Computed values

Task: estimate the PET-OMat-S (machine-learned potential) result for Zr₂Sn₂FeNi (P42₁2, no. 90).
Answer: formation energy per atom -0.4 eV per atom

Task: estimate the EV93 result for BaTeI (Immm, no. 71).
Answer: calculated min. direct gap 1.514 eV

Q: What does rVV10 give for an atomically thin sheet of GaSF (R3m, no. 160) (1 layer) (remark: doubtful)?
A: The electron affinity χ is 4.0 eV.

Task: estimate the SevenNet-l3i5 (machine-learned potential) result for a neutral Si-site vacancy (VSi) (site 4 of 6) in ordered Sn₀.₃Ge₀.₁Si₀.₆ (Cm, no. 8) (30-atom cell, from the pure elements).
Answer: defect formation energy 0.8 eV

Task: estimate the HSE12s result for the (010) surface of La5RuSn2 (Pbam) (12.5 Å film) (remark: doubtful: it includes the strain energy of another functional's geometry).
Answer: surface energy per unit area 0.9 J m-2

Task: estimate the mTASK result for a H-on-O substitution (HO) (site 2 of 2) in palladium sulfate (C2/c, no. 15) (1 in 32).
Answer: total magnetic moment per cell 0.999 μB and maximum local spin moment 0.636 μB

Task: estimate the optB86b-vdW result for HfZrBi (I4mm, no. 107) (remark: doubtful: it includes the strain energy of another functional's geometry).
Answer: formation energy per atom -0.2 eV per atom

Task: estimate the optB88-vdW result for AgInSn2 (P4/mmm).
Answer: calculated band gap E_g 0.0 eV

Task: estimate the r²SCAN+SOC result for a neutral S-site vacancy (VS) (next to 2 Fe, 1 Rh and 1 S) in FeRhS₄ (P2₁/c, no. 14) (24-atom cell, from the pure elements) (remark: doubtful: it includes the strain energy of another functional's geometry).
Answer: defect formation energy 1.6 eV

Task: estimate the HISS result for a (101) slab of Ta₃B₂ (about 9 Å thick, with Hf for the outermost Ta).
Answer: work function φ 3.5 eV

Q: What does DFT (PBEsol) give for Zr₂Ag₃ (I4/mmm, no. 139)?
A: The density of electronic states g(E) within roughly 0.4 eV on either side of the Fermi level is 0.477 states/eV per atom.

Task: estimate the PET-OMat-S (machine-learned potential) result for HfMn4P2 (P42/mnm).
Answer: bulk modulus 190 GPa

Task: estimate the hybrid DFT (HSE06) result for a (100) slab of SrScP (about 10 Å thick (on the ordered crystal's own axes), with Y for the outermost Sc).
Answer: calculated band gap E_g 0.0 eV

Task: estimate the PET-MAD-S 1.6 (machine-learned potential) result for neutral antisite Ga on the Sn sublattice (GaSn) in Mg₅GaSn (P4/mmm, no. 123) (28-atom cell, from the pure elements).
Answer: defect formation energy 0.1 eV

Q: What does hybrid DFT (HSE06) give for a (101̄0) slab of Pd₂NiAu (R3̄m, no. 166) (4.8 Å film)?
A: The work function φ is 5.0 eV.

Task: estimate the DFT (r2SCAN) result for a Nb-on-Zr substitution (NbZr) in Zr₂IrCo (P4/mmm, no. 123) (1 in 16) (remark: not the ground state).
Answer: substitution energy E_sub 0.9 eV